[r²SCAN+rVV10] R-3 MgPdF6(01-12) on P63mc ZnO(10-10): work of separation W_sep = 0.725 J m⁻², minimum atom–atom distance between film and substrate = 1.98 angstrom, interface dipole barrier = 1.26 eV
[r²SCAN+rVV10 with HSE06 band edges] anticotunnite Cs2S(001) grown on cubic NaCl(100): valence band discontinuity ΔEv (positive if higher in Cs2S) = 3.23 eV, conduction band discontinuity ΔEc (positive if higher in Cs2S) = -0.239 eV
[r²SCAN+rVV10] Mo(110) on ZrO2(100) (polar orthorhombic hafnia structure): equilibrium interfacial distance d0 = 1.48 angstrom
[HSE06 + SOC] InxGa1−xAs (x = 0.6875)–In0.375Al0.625As0.8125Sb0.1875 heterointerface, coherently strained to (001)-oriented GaSb: conduction band discontinuity ΔEc (positive if higher in In0.375Al0.625As0.8125Sb0.1875) = 0.768 eV, valence band discontinuity ΔEv (positive if higher in In0.6875Ga0.3125As) = 0.0953 eV, calculated Eg(In0.6875Ga0.3125As) = 0.163 eV, calculated Eg(In0.375Al0.625As0.8125Sb0.1875) = 1.03 eV
[r²SCAN+rVV10] cubic BAs(111)B with a tetragonal Bi2O2Te(112) overlayer: work of separation W_sep = 1.42 J m⁻², minimum atom–atom distance between film and substrate = 1.30 angstrom, interface dipole barrier = -1.55 eV
[r²SCAN+rVV10] anatase-type TiO2(101)/Sb(0001) interface (remark: this method failed a lab check: a work of adhesion's change between two substrates): work of separation W_sep = 0.340 J m⁻², work of adhesion (capped at twice the metal surface energy) = 0.337 J m⁻², angle of contact = 83.1 degrees
[r²SCAN+rVV10] cubic Ge(110) with a cubic CeO2(110) overlayer, fit 2: work of separation W_sep = 1.60 J m⁻², minimum atom–atom distance between film and substrate = 1.83 angstrom, interface dipole barrier = -1.30 eV
[r²SCAN+rVV10 with HSE06 band edges] tetragonal Cu2HgSiTe4(001) grown on cubic Xe(100): valence band discontinuity ΔEv (positive if higher in Cu2HgSiTe4) = 3.41 eV, conduction band discontinuity ΔEc (positive if higher in Cu2HgSiTe4) = -2.87 eV
[r²SCAN+rVV10] P4/mmm TaRu(101) on P63/mmc Sc2O2S(0001) (remark: this method failed a lab check: work of separation): work of separation W_sep = 2.04 J m⁻²
[r²SCAN+rVV10] palmierite-type Sr3V2O8(0001) with a rhombohedral CaPdF6(01-12) overlayer: work of separation W_sep = 0.563 J m⁻², minimum atom–atom distance between film and substrate = 2.49 angstrom, interface dipole barrier = 2.40 eV
[r²SCAN+rVV10 with HSE06 band edges] cubic ZrOS(110) grown on tetragonal InGaAs2(112) [zincblende (110)]: valence band discontinuity ΔEv (positive if higher in ZrOS) = -2.14 eV, conduction band discontinuity ΔEc (positive if higher in ZrOS) = 0.784 eV
[r²SCAN+rVV10 with HSE06 band edges] cubic InP(110) grown on cubic BaZrO3(110): valence band discontinuity ΔEv (positive if higher in InP) = 2.64 eV, conduction band discontinuity ΔEc (positive if higher in InP) = -0.655 eV